transition-state theory on ωB97M-V//r2SCAN+rVV10 with a CCSD(T) cluster correction run on H-covered 4H-SiC(0001), reaction Al(CH3)3(g) + H* → Al(CH3)2* + CH4(g) (exchange with a surface group; the two bonds swap partners) at a surface Si atom, 0.98 nm² surface cell (remark: not checked against measurements) finished: log10 of the reaction rate per free site in s⁻¹ from the gas at 1 Torr and 1100 °C = -5.5, log10 of the reaction rate per free site in s⁻¹ from the gas at 1 Torr and 1350 °C = -4.6, log10 of the reaction rate per free site in s⁻¹ from the gas at 1 Torr and 1600 °C = -3.9, log₁₀ of the first-order rate constant for reaction from the adsorbed state, in s⁻¹, at 1100 °C = 4.3
transition-state theory on ωB97M-V//r2SCAN+rVV10 with a CCSD(T) cluster correction run on H-terminated Si(001)-(2×1) except at the reaction site, reaction NH3(g) → NH2* + H* (dissociative adsorption; NH2 goes to the Si atom and H to the Ge atom) at the two atoms of one dimer (bare Si and bare Ge), 2.36 nm² surface cell (remark: r2SCAN+rVV10 missed its lab check on barriers) finished: log10 of the reaction rate per free site in s⁻¹ from the gas at 1 Torr and 600 °C = 4.4, log10 of the reaction rate per free site in s⁻¹ from the gas at 1 Torr and 800 °C = 4.1, log10 of the reaction rate per free site in s⁻¹ from the gas at 1 Torr and 1000 °C = 3.9, log₁₀ of the first-order rate constant for reaction from the adsorbed state, in s⁻¹, at 400 °C = 5.7, log₁₀ of the first-order rate constant for reaction from the adsorbed state, in s⁻¹, at 600 °C = 7.3, log₁₀ of the first-order rate constant for reaction from the adsorbed state, in s⁻¹, at 800 °C = 8.3
transition-state theory on rev-vdW-DF2//r2SCAN+rVV10 run on clean Ag(111) slab, etch step SF6(g) → 3 F (each on 2 Ag) + SF3 (near the surface, with no covalent bond to it), where the SF3 is held as a cation (SF6 breaking its S-F bond), 1.15 nm² surface cell (remark: not checked against measurements; a structure isn't fully relaxed) finished: log10 of the reaction rate per free site (s⁻¹) from the gas at 1 Torr and 25 °C = 4.4, log10 of the reaction rate per free site (s⁻¹) from the gas at 1 Torr and 250 °C = 4.4
transition-state theory on rev-vdW-DF2//r2SCAN+rVV10 run on α-cristobalite SiO2(101) with 4.9 single silanols per nm², reaction O-Hf(C5H5)(NMe2)2* + O3 → O-Hf(NMe2)2(C5H5O3)* (oxidant's insertion; following O-H* + HfCp(NMe2)3 → O-Hf(C5H5)(NMe2)2* + HNMe2; the grafted Hf is bonded to one O of the surface), 1.63 nm² cell (remark: not checked against measurements; a lower path may exist; a spin crossing wasn't calculated; one determinant describes ozone poorly) finished: log10 of the reaction rate per free site in s⁻¹ from the gas at 1 Torr and 100 °C = 2.9, log10 of the reaction rate per free site in s⁻¹ from the gas at 1 Torr and 200 °C = 2.5, log10 of the reaction rate per free site in s⁻¹ from the gas at 1 Torr and 300 °C = 2.2, log10 of the reaction rate per free site in s⁻¹ from the gas at 1 Torr and 400 °C = 2.1
transition-state theory on HSE06-D3(BJ)//r2SCAN+rVV10 run on Si(100)-(2×1), with one H on each dimer atom, reaction Si-H* + GaMe3 → Si-GaMe2* + CH4 (ligand exchange on a hydrogen-ended surface), 1.18 nm² cell (remark: not checked against measurements) finished: log10 of the reaction rate per free site in s⁻¹ from the gas at 1 Torr and 100 °C = -7.7, log10 of the reaction rate per free site in s⁻¹ from the gas at 1 Torr and 200 °C = -6.0, log10 of the reaction rate per free site in s⁻¹ from the gas at 1 Torr and 300 °C = -4.8, log10 of the reaction rate per free site in s⁻¹ from the gas at 1 Torr and 400 °C = -4.0, log₁₀ of the first-order rate constant for reaction from the adsorbed state, in s⁻¹, at 100 °C = -2.1, log₁₀ of the first-order rate constant for reaction from the adsorbed state, in s⁻¹, at 200 °C = 1.0
transition-state theory on ωB97M-V//r2SCAN+rVV10 run on LaF₃(0001), ligand transfer F* + Hacac → acac* + HF, which hands acac to a top La atom (originally bonded to 9 F), 1.33 nm² surface cell (remark: r2SCAN+rVV10 missed its lab check on barriers; a higher saddle may lie on the way; a lower path may exist; other bonds change too; the products lie above the transition state) finished: log10 of the reaction rate per free site (s⁻¹) from the gas at 1 Torr and 250 °C = 2.8, log10 of the reaction rate per free site (s⁻¹) from the gas at 1 Torr and 350 °C = 2.5, log10 of the first-order rate constant in s⁻¹ for reaction of the adsorbed reactant at 150 °C = 1.6, log10 of the first-order rate constant in s⁻¹ for reaction of the adsorbed reactant at 250 °C = 3.9, log10 of the first-order rate constant in s⁻¹ for reaction of the adsorbed reactant at 350 °C = 5.4
transition-state theory on HSE06-D3(BJ)//r2SCAN+rVV10 with a ωB97M-V cluster correction run on Cl-covered Ge(110), reaction H(g) + Cl* → HCl(g) (abstraction by a radical) at a surface Ge atom, 1.36 nm² cell (remark: r2SCAN+rVV10 missed its lab check on barriers; includes the strain of a crowded layer) finished: log10 of the reaction rate per free site in s⁻¹ from the gas at 1 Torr and 300 °C = 4.3, log10 of the reaction rate per free site in s⁻¹ from the gas at 1 Torr and 400 °C = 4.6, log10 of the reaction rate per free site in s⁻¹ from the gas at 1 Torr and 500 °C = 4.8
transition-state theory on ωB97M-V//r2SCAN+rVV10 run on otherwise clean GaAs(001) with the β2(2×4) reconstruction, reaction H2(g) + CH3* → H* + CH4(g) (exchange with a surface group; the molecule's H atom bonds to the surface group's C atom, and the rest of the molecule stays on the surface) at a surface Ga atom at the trench's edge, neighbouring As atom carrying H, lateral cell area 2.55 nm² (remark: not checked against measurements) finished: log10 of the reaction rate per free site in s⁻¹ from the gas at 1 Torr and 400 °C = -14.1, log10 of the reaction rate per free site in s⁻¹ from the gas at 1 Torr and 550 °C = -10.8, log10 of the reaction rate per free site in s⁻¹ from the gas at 1 Torr and 700 °C = -8.5
transition-state theory on ωB97M-V//r2SCAN+rVV10 run on hydroxylated anatase TiO₂(001) bearing 4.7 terminal OH groups per nm², etch step HCl(g) → Cl (on 1 Ti) + H (on 1 O) (HCl splitting its H-Cl bond, starting over Ti and O), 1.28 nm² surface cell (remark: not checked against measurements) finished: log10 of the reaction rate per free site (s⁻¹) from the gas at 1 Torr and 25 °C = 2.0, log10 of the reaction rate per free site (s⁻¹) from the gas at 1 Torr and 250 °C = 2.4, log10 of the reaction rate per free site (s⁻¹) from the gas at 1 Torr and 600 °C = 2.7, log10 of the first-order rate constant in s⁻¹ for reaction of the adsorbed reactant at 25 °C = 7.3, log10 of the first-order rate constant in s⁻¹ for reaction of the adsorbed reactant at 250 °C = 9.3, log10 of the first-order rate constant in s⁻¹ for reaction of the adsorbed reactant at 600 °C = 10.4
transition-state theory on rev-vdW-DF2//r2SCAN+rVV10 run on bare amorphous InGaZnO₄ surface, etch step CCl4(g) → CCl3 (on 1 Ga and 1 O) + Cl (on 2 Zn) (CCl4 breaking its C-Cl bond), 1.16 nm² surface cell (remark: not checked against measurements; one patch of a glass that a learned potential made; the saddle may be that of another motion) finished: log10 of the reaction rate per free site (s⁻¹) from the gas at 1 Torr and 600 °C = 4.0, log10 of the first-order rate constant in s⁻¹ for reaction of the adsorbed reactant at 25 °C = 6.0, log10 of the first-order rate constant in s⁻¹ for reaction of the adsorbed reactant at 250 °C = 9.0, log10 of the first-order rate constant in s⁻¹ for reaction of the adsorbed reactant at 600 °C = 10.6
transition-state theory on RPBE//r2SCAN+rVV10 run on unmodified β-Si₃N₄(0001) surface, etch step CH3Cl(g) → CH3 (on 1 N) + Cl (on 1 Si) (CH3Cl breaking its C-Cl bond), 1.50 nm² surface cell (remark: not checked against measurements; the surface is metastable, as it has a lower form) finished: log10 of the reaction rate per free site (s⁻¹) from the gas at 1 Torr and 250 °C = -7.2, log10 of the reaction rate per free site (s⁻¹) from the gas at 1 Torr and 600 °C = -3.7, log10 of the first-order rate constant in s⁻¹ for reaction of the adsorbed reactant at 25 °C = -7.0, log10 of the first-order rate constant in s⁻¹ for reaction of the adsorbed reactant at 250 °C = 1.2, log10 of the first-order rate constant in s⁻¹ for reaction of the adsorbed reactant at 600 °C = 5.6
transition-state theory on rev-vdW-DF2//r2SCAN+rVV10 run on clean Si(001)-(2×1) with one subsurface As atom just below the reaction site, reaction AsH3(g) → AsH2* + H* (dissociative adsorption) at the two atoms of one dimer (bare Si and bare Si), 2.36 nm² surface cell (remark: r2SCAN+rVV10 missed its lab check on barriers) finished: log10 of the reaction rate per free site in s⁻¹ from the gas at 1 Torr and 400 °C = 3.4, log10 of the reaction rate per free site in s⁻¹ from the gas at 1 Torr and 600 °C = 3.2, log10 of the reaction rate per free site in s⁻¹ from the gas at 1 Torr and 800 °C = 3.1, log10 of the reaction rate per free site in s⁻¹ from the gas at 1 Torr and 1000 °C = 3.1, log₁₀ of the first-order rate constant for reaction from the adsorbed state, in s⁻¹, at 400 °C = 8.5, log₁₀ of the first-order rate constant for reaction from the adsorbed state, in s⁻¹, at 600 °C = 9.5